DFT results

When an antipolar Pbca Hf0.5Zr0.5O2 (100) slab in vacuum (6 cation layers) (orientation given in the axes of a 10.0 × 5.2 × 5.1 Å cell, Hf planes alternating with Zr planes, 1 HF per surface, in-plane cell area 27 Å²) is calculated with r2SCAN+rVV10 (remark: not checked against measurements; sensitive to the arrangement of H), the abs(E_vac(top face) − E_vac(bottom face)) is 0.02 eV.